Computed values

## Ca₃MgMnO₆ [R3̄c]
r2SCAN+U results
net moment: 0.0 μB/atom

## Rb₄P₂O₇ [P6₃/mmc]
r2SCAN meta-GGA results
hole mass (in the ab plane): 3.5 m_e

## Cd₂SnAs₄ [Pnma]
r2SCAN+rVV10 shifted to the HSE06 gap results
calculated onset above band gap: 0.12 eV
onset of direct absorption at 10 per μm: 1.55 eV
direct absorption at 589 nm: 19 per μm
efficiency of an ideal solar cell 0.5 μm thick by direct absorption: 21.6 %

## Rb3ScNp2O9 [P-3m1]
r2SCAN shifted to the HSE06 gap results
refractive index at long wavelengths: 2.15
electronic permittivity: 4.63
refractive index at 589 nm: 2.24
birefringence at long wavelengths: 0.013
birefringence at 589 nm: 0.018
Abbe number: 16

## VNiRhGa [F4̄3m]
r2SCAN meta-GGA results
net moment: 0.6 μB/atom

## NiV₂O₄(SeO₃)₂ [P1̄]
r2SCAN+U results
electrons per atom (filled shells, Ni 3d): 8.1
band centre from the valence band top (filled shells, Ni 3d): -2.49 eV
electrons per atom (filled shells, V 3d): 2.9
band centre from the valence band top (filled shells, V 3d): -3.58 eV
electrons per atom (filled shells, Se 4p): 2.0
band centre from the valence band top (filled shells, Se 4p): -5.01 eV

## CaSc₅S₆ [C2/m]
r2SCAN meta-GGA results
energy of formation: -2.1 eV/atom

## TlAgFeCl₅ [C2/c]
HSE06 hybrid DFT results
calculated least direct gap: 1.93 eV
calculated band gap with spin-orbit coupling: 1.90 eV

## RbZnRhF6 [Imma]
HSE06 hybrid DFT results
calculated band gap: 3.7 eV

## KPrSeS [R3m]
HSE06 hybrid DFT results
remark: 4f levels left out
calculated least direct gap: 3.35 eV

## Sc₆Co₇Al₁₆ [Fm3̄m]
r2SCAN meta-GGA results
permittivity at 633 nm (ε1): 5.0
permittivity at 633 nm (ε2): 17

## V23C6 [Fm-3m]
r2SCAN meta-GGA results
plasma frequency: 1.80 eV
rms Fermi velocity: 1.27 ×10⁵ m/s
resistivity times mean free path: 21.7 ×10⁻¹⁶ Ω m²

## AuCH5SBr3 [P1]
r2SCAN+rVV10 results
energy of formation: -0.2 eV/atom

## Ag2Pd3Te8 [C2/m]
r2SCAN+rVV10 results
states at the Fermi level per eV per atom of its element (Ag 4d): 0.11
states at the Fermi level per eV per atom of its element (Pd 4d): 0.32
states at the Fermi level per eV per atom of its element (Te 5s): 0.027
states at the Fermi level per eV per atom of its element (Te 5p): 0.50

## V2Rh3Pt3 [Pm]
r2SCAN meta-GGA results
bulk modulus: 259 GPa

## BaMnP₂Se₈ [P3̄]
r2SCAN+rVV10 results
volume: 25 Å³/atom